Computed values

| crystal | space group | case | theory | remark | result |
|---|---|---|---|---|---|
| V_O + H near the interface of a-Al2O3 on a-InGaZn4O7 | - | within non-crystalline Al2O3, 0.7 Å from interface no. 1 | HISS | one site in one model; includes a wider rearrangement of the stack; a lower structure may be missing; the passivant doesn't stay bonded at the defect; its depth differs with its charge; not checked against measurements | energy released on binding a free H atom, with the defect in charge state +2 both before and after 0.80 eV; energy gain on capture of a free H atom (positive if bound), Fermi level at the a-InGaZn4O7 valence band maximum 6.11 eV; binding energy of H relative to a free H atom (positive if bound), Fermi level at midgap of amorphous InGaZn4O7 4.41 eV; binding energy with respect to atomic H (positive = exothermic binding) at E_F = E_C of amorphous InGaZn4O7 2.71 eV |
| a free-standing (010) film of 8 cation layers cut from polar orthorhombic (Pca21) HfO2 | - | polar axis c, with 2 H2O taken up on each face per 26 Å² cell | r2SCAN+rVV10 | not checked against measurements | layer-averaged cation Bader charge (cation layer 1 from the surface, mean of top and bottom) 2.66 e; layer-averaged cation Bader charge (cation layer 2 from the surface, mean of top and bottom) 2.66 e; layer-averaged cation Bader charge (cation layer 3 from the surface, mean of top and bottom) 2.66 e; layer-averaged cation Bader charge (cation layer 4 from the surface, mean of top and bottom) 2.66 e |
| regular O site near the interface between amorphous In3GaZn2O8 and amorphous HfO2 on top of it | - | 1.7 Å into the amorphous In3GaZn2O8 from interface 1, total charge +1, reaction: O-H → H on another O, sought towards the channel's middle | HISS + transition-state theory with a kT/h prefactor | one path at one site in one model; not checked against measurements | base-10 logarithm of the zero-point-corrected forward rate in s⁻¹ at 125 °C 4.4; base-10 logarithm of the zero-point-corrected forward rate in s⁻¹ at 400 °C 8.1 |
| gaseous PtCl(CO)2 | - | name: dicarbonylchloroplatinum | ωB97M-V without VV10//ωB97X-D3(BJ) | - | electric dipole moment 3.48 D |
| InGaZnO4 (amorphous, 6.9 surface OH per nm²) | - | O atom (bonded to C, and to Ga of the surface) of intact adsorbed acetic acid, surface coverage 0.86 nm⁻² | HSE06 ΔSCF on r2SCAN+rVV10 geometries | not checked against measurements; one small patch, and a learned potential made the glass; the surface is metastable, as it has a lower form | O 1s core-electron binding energy shift (ΔCEBE) relative to O bound to C in an isolated AcOH molecule -0.95 eV |
| hexagonal GaN | - | oxygen interstitial, q = -2, defect density 1×10²⁰ cm⁻³, without phonon-carrier scattering | HSE06 (partly with r2SCAN force constants) + T-matrix and Boltzmann transport | the same calculation in r2SCAN missed its lab check on dopants that give free carriers; the defect's scattering is probably a little low | avg. phonon-defect scattering rate (ΔIFC only, f = 1 THz) 0.23 ns⁻¹; avg. phonon-defect scattering rate (ΔIFC only, f = 1.5 THz) 1.2 ns⁻¹; avg. phonon-defect scattering rate (ΔIFC only, f = 2 THz) 4.1 ns⁻¹; avg. phonon-defect scattering rate (ΔIFC only, f = 3 THz) 34 ns⁻¹; avg. phonon-defect scattering rate (ΔIFC only, f = 4 THz) 92 ns⁻¹; avg. phonon-defect scattering rate (ΔIFC only, f = 6 THz) 74 ns⁻¹ |
| the reaction CH3N(CH2)CH2C(CH3)(O)O* → CH3N(CH2)CH2* + CH3C(O)O* on Cu(111) | - | - | r2SCAN+rVV10//rev-vdW-DF2 | the same calculation in rev-vdW-DF2 missed its lab check | forward activation barrier from the adsorbed reactant 0.69 eV |
| dissociation of adsorbed BO into adsorbed B and O on Al-terminated Al3Ti(110) | - | - | rev-vdW-DF2 | this method missed its lab check | forward activation barrier from the adsorbed reactant 1.25 eV |
| substitutional H on an O site in amorphous gallium zinc oxide (Ga/Zn = 1/2) | - | avg. over sites | HISS | a learned potential made the glass; not checked against measurements | ΔE per H for filling the vacancy from H2(g), q = 0 (empty) → +1 (filled), E_F = E_CBM (negative = favorable) 0.14 eV; ΔE per H for filling the vacancy from H2(g), q = +2 (empty) → +1 (filled), E_F = E_CBM (negative = favorable) -1.59 eV |
| W-doped m-Hf0.5Zr0.5O2 (space group P21/c), 12.5% W and 6.25% charge-compensating vacancies on the cation sites | - | cell and ions relaxed to zero stress, single Zr14Hf12W4O64 SQS cell | LDA | not checked against measurements | computed VBM–CBM gap (counting any defect levels) 2.7 eV |
| reaction Al(iPr-amd)(C2H5)2* → Al(iPr-amd)(C2H5)* + C2H5* on Al/Co-terminated CoAl(110) | - | iPr-amd: N,N'-diisopropylacetamidinate | harmonic transition-state theory on RPBE//rev-vdW-DF2 | the saddle has no imaginary mode on a rigid slab; the reactant is unbound in this method, so this means little | base-10 logarithm of the forward reaction rate constant in s⁻¹ at 200 °C 7.2; base-10 logarithm of the forward reaction rate constant in s⁻¹ at 300 °C 7.9; base-10 logarithm of the forward reaction rate constant in s⁻¹ at 400 °C 8.4 |
| trifluoroacetylacetone (enol) adsorbed on bare TiN(100) | - | associative (non-dissociative) adsorption at 0.86 nm⁻² | r2SCAN+rVV10 | this method missed its lab check; at best metastable, as a reacted form is lower in r2SCAN+rVV10 | adsorption energy E_ads (negative = exothermic) -2.92 eV |
| the gas-phase dissociative ionization e⁻ + PMe2(iPr) → PMe(iPr)⁺ + CH3 + 2 e⁻ | - | - | ωB97M-V//ωB97X-D3(BJ) | not checked against measurements | thermodynamic threshold energy at 0 K 10.41 eV |
| CCHCHCHCHC* ⟶ CHCHCHC* + CHC* dissociation on the mixed Ru/Si-terminated (110) facet of RuSi (CsCl type) | - | - | r2SCAN+rVV10//rev-vdW-DF2 | the same calculation in rev-vdW-DF2 missed its lab check | forward activation barrier from the adsorbed reactant 1.46 eV |
| titanium at the Σ11 (113)[1-10] symmetric tilt boundary of body-centered cubic Mo | - | one solute per 0.99 nm² of boundary area | RPBE | the same calculation in r2SCAN missed its lab check | segregation energy at the most stable site, relative to a substitutional site in bulk Mo (negative = favorable segregation) -0.27 eV |
| O vacancy in an W(110)–m-HfO2(010)–W(110) sandwich containing 5.6 surplus O atoms per nm² | - | interface #1, 6.5 Å from the electrode's outermost atomic layer, in the monoclinic phase of HfO2, CN = 3 (Hf), 9.4×10¹³/cm² | r²SCAN | one site in one model; not checked against measurements | defect formation energy for electrons exchanged with the electrode Fermi level, with respect to O2 molecules 6.76 eV; E_scav(O), this site → interstitial in the electrode interior (negative = exothermic) 6.92 eV; energy to move O from this site to the nearer interface (negative if favorable) 2.70 eV |
| polar Pca2₁ phase of ZrO2 with 6.25 cat.% Gd and compensating vacancies on 1.56% of O sites | - | Zr30Gd2O63 SQS (one configuration), (001) film strained biaxially by -3%, collective polarization reversal, anions crossing the cation planes, Pbcm-mediated | HSE06 on r2SCAN+rVV10 geometries | 4f levels left out | computed VBM–CBM gap (at the transition state) 4.8 eV |
| a-Al2O3 with an OH site density of 7.2 sites/nm² | - | reaction [C5H7O2]* + Ru(tmm)(CO)3 → [C5H7O2]Ru(tmm)(CO)2* + CO (Ru(tmm)(CO)3 = tricarbonyl(trimethylenemethane)ruthenium) at a full inhibitor layer of acetylacetone (enol) (bound by Hacac + OH* → C5H7O2* + H2O; 3.6 per nm²), less one molecule per cell,, A = 1.11 nm² per cell | ωB97M-V//r2SCAN+rVV10 | not checked against measurements; an unconfirmed saddle; one patch of a glass that a learned potential made; the slab has a lower form | transition-state energy relative to the separated reactants 1.30 eV; surface reaction barrier starting from the adsorbed state 1.82 eV |
| beta-Si3N4 | P63/m | silicon-site phosphorus complexed with silicon-site carbon, charge -1, atom: C with 3 N at 1.51 to 1.53 Å and 1 Si at 1.95 Å, part of the defect | r²SCAN | - | ground-state partial charge on carbon from Bader analysis 0.47 e |
| asymmetric Σ3 (441)/(225)[1-10] tilt grain boundary in CsCl-type RhAl | - | - | LAK + Landauer transport | the same calculation in r2SCAN missed its lab check on pure metals' clean boundaries | resistance–area product (RA) 4.31 fΩ m²; ⟨R⟩ for electrons impinging from the (441) grain 63.3 %; ⟨R⟩ for electrons impinging from the (225) grain 64.5 %; area-normalised Landauer conductance, G/A 0.1484 ×10¹⁵ S/m² |
| NbC | Fm-3m | copper hopping between interstitial positions | r²SCAN | not checked against measurements | barrier to long-range 3D migration 2.34 eV; dissolution energy of Cu at the rate-limiting saddle point (reference: bulk copper) 7.71 eV |
| antiparallel bilayer of CdI2-type CaCl2 on InSe in AbbA CbA stacking | - | stacking written from the bottom layer up, anion sites capitalized, lattice mismatch fully accommodated by strain | rev-vdW-DF2 | not checked against measurements; sensitive to the choice of valence shells | energy with respect to the AbbA BaC stacking configuration 3.77 meV per unit cell; interlayer distance between facing atomic planes 3.047 Å |
| cuprite (Cu2O) | - | oxygen-site nitrogen, charge state -1 | r²SCAN | such values missed their lab check, which had only other elements | mean initial-state Cu 2p binding energy shift of 4 atoms at 1.8 Å from the defect centre, relative to the pristine crystal -0.52 eV; mean initial-state Cu 2p binding energy shift of 11 atoms at 3.5 Å from the defect centre, relative to the pristine crystal -0.59 eV |
| reaction Ni(CH2CHCH2)2(g) + 2 SiH3CH3(g) → NiSi2(s) + 2 CH3CHCH2(g) + H2(g) + 2 CH4(g) | - | - | RPBE//rev-vdW-DF2 | this method missed its lab check, putting depositions too far uphill | electronic energy change of the reaction, ΔE -3.29 eV; Gibbs free energy of reaction at 200 °C and 1 bar partial pressure of each gas -4.20 eV; Gibbs free energy of reaction at 300 °C and 1 bar partial pressure of each gas -4.43 eV; Gibbs free energy of reaction at 400 °C and 1 bar partial pressure of each gas -4.66 eV |